Computed values

DFT-PBEsol predicts that IrAl3 (space group P63/mmc, No. 194) (Na3As-type phase, under pure shear stress on (01-10) along [2-1-10]) (remark: the same calculation in r2SCAN missed its lab check; the crystal gives way abruptly) has an ideal shear strength (first peak of the true stress) of 8.40 GPa.